DFT results

[SevenNet-0 (machine-learned potential)] Ta3Si (space group I-4, tetragonal), (110) face, 14.4 Å film: surface energy γ = 2.30 J m-2
[LDA] Sn2Pt3S3Se7 (space group P3m1, trigonal): DOS within ~0.4 eV of E_F = 0.197 states/eV per atom
[r2SCAN+D3(BJ)] Ti5Se4 (space group I4/m, tetragonal), point defect Si_Ti (12-fold site), 1 in 15: substitution energy = 1.22 eV
[LDA] FeIr2Rh (space group I4/mmm, tetragonal), (100) face, 5.7 Å film: work function φ = 5.18 eV
[PET-MAD-S 1.6 (machine-learned potential)] InGa4AlSb6 (space group Cm) (remark: without LO-TO splitting): highest-frequency Γ mode without LO–TO splitting = 304 cm^-1
[PBEsol] PdAl2 (space group Fm-3m, cubic) (remark: doubtful): DOS within ~0.4 eV of E_F = 0.344 states/eV per atom
[HSE06] Na3BrI2 (space group I4/mmm, tetragonal), (110) face, 12.6 Å film: computed minimum direct band gap = 4.850 eV
[r2SCAN] GdOCl (space group P4/nmm), Se substituting for Cl, 1 in 8: net spin magnetization integrated over the cell = 57 Bohr magnetons, largest single-site spin moment (m_max) = 6.923 Bohr magnetons
[HSE06] tin(IV) sulfide (space group R-3m, rhombohedral), point defect Fe_Sn (site 1 of 2), 1 in 12: computed energy separation between the highest filled and lowest empty states = 0.796 eV, net spin magnetization integrated over the cell = 2 Bohr magnetons, largest single-site spin moment (m_max) = 2.669 Bohr magnetons
[optPBE-vdW] BaRh3Ge2 (space group Imma, orthorhombic), point defect Ga_Ge, 1 in 12: DOS within ~0.4 eV of E_F = 0.426 states/eV per atom
[PBEsol] Al4PAsSb2 (space group I-4, tetragonal), neutral point defect V_As, 40-atom cell (remark: doubtful: the moment doesn't fit the electron count, so bands are partly filled on this k-mesh): net spin magnetization integrated over the cell = 0.556 Bohr magnetons, largest single-site spin moment (m_max) = 0.026 Bohr magnetons
[HSE06] SrFeRhAs2 (space group I-4m2, tetragonal), point defect Sn_As, 25% Sn (remark: doubtful: it relaxed to a cell whose proportions differ from the given one's by over 8%): DOS within ~0.4 eV of E_F = 0.264 states/eV per atom
[PET-OMat-S (machine-learned potential)] NaCu4S4 (space group P-3m1): formation energy from the elements = -0.38 eV/atom
[EV93] coesite (silicon dioxide), point defect Re_Si (site 2 of 2), 1 in 8: net spin magnetization integrated over the cell = 1 Bohr magnetons, largest single-site spin moment (m_max) = 0.807 Bohr magnetons
[PBEsol] Fe4PdNi7 (space group Cmmm, orthorhombic): average distance between Pd and its 12 nearest neighbours = 2.533 Å
[BEEF-vdW] SrCaRhGa, (11-20) slab, about 11 Å thick (on the ordered crystal's own axes), with Sn for the outermost Ga: DOS within ~0.2 eV of E_F = 0.884 states/eV per atom